Calculations on H₂O adsorbate on a clean amorphous Al₂O₃ substrate (molecular adsorption, coverage 0.90 nm⁻²) with HSE06-D3//r2SCAN+rVV10 (remark: not checked against measurements; one small patch, and a learned potential made the glass; at best metastable, as a reacted form is lower in r2SCAN+rVV10) yield a ΔE_ads (negative means binding) of -1.24 eV.

With rev-vdW-DF2, we obtain for BH₂F on B-precovered Mo(110) (23.2 B/nm²) (slab area 1.12 × 10⁻¹⁴ cm² per cell) (remark: this method missed its lab check on clean surfaces; a bond is so stretched that an adsorbate may be little more than its pieces) a binding energy to the surface (negative if bound) of -1.34 eV and an adsorption energy relative to that on the clean surface (positive = destabilized) of 0.71 eV.